Calculated properties

PBE+D3(BJ) run on ordered W0.25Mo0.75S1.5Se0.5 (P-6m2, No. 187), +0.75% [11-20] uniaxial strain finished: V/N = 18 A^3/atom
DFT (r2SCAN) run on ordered Zr0.5Hf0.5N (P4/mmm, No. 123) finished: V/N = 12 A^3/atom